* tetragonal gold gallium selenide AuGaSe2 (P42/m), (101) slab, 8.8 Å film: HSE06 calculated smallest direct gap 3.036 eV